First-principles data

formula & system & functional & remark & ¹⁷O NMR quadrupolar coupling parameter C_Q [MHz] \\
\hline
In-Ga-Zn oxide (amorphous, 2:3:1 metal atomic ratio) & O atom (bonded to 2 In and 1 Ga at 1.88 to 2.18 Å), no defects, quench #3 & HSE06 on r2SCAN geometries & such values missed their lab check; a learned potential made the glass & 3.72 \\
amorphous In-Ga-Zn oxide (In:Ga:Zn = 2:1:3) & O atom (bonded to 1 In, 1 Ga and 2 Zn; 3.71 Å from the defect) at interstitial H (charge -1; as H on metal; nearest metals In at 1.9 Å, In at 2.5 Å, In at 2.5 Å, Zn at 2.5 Å and Ga at 2.7 Å) & HSE06 on r2SCAN geometries & such values missed their lab check; a learned potential made the glass; usually not the lowest form at this charge & 1.77 \\
amorphous gallium-zinc oxide (5:1 Ga:Zn) & O atom (bonded to 3 Ga and 1 Zn; 3.34 Å from the defect) at an O vacancy holding two H (charge 0; as two H on metals; the missing O was bonded to 3 Ga; nearest metals Ga at 1.7 Å, Ga at 1.9 Å, Ga at 2.1 Å, Zn at 2.9 Å and Ga at 3.0 Å) & HSE06 on r2SCAN geometries & such values missed their lab check; a learned potential made the glass & 3.05 \\
In-Ga-Zn oxide (amorphous, 3:2:1 metal atomic ratio) & O atom (bonded to 4 In; 2.77 Å from the defect) at interstitial H (charge -1; as a hydroxyl; nearest metals In at 2.6 Å, Ga at 2.6 Å, In at 2.6 Å, In at 2.6 Å and Ga at 2.9 Å) & LAK on r2SCAN geometries & such values missed their lab check; a learned potential made the glass; it may ionize in a larger cell; metals trap two of the electrons, and in HSE06 such forms are almost never as stable as charge +1 & 1.22 \\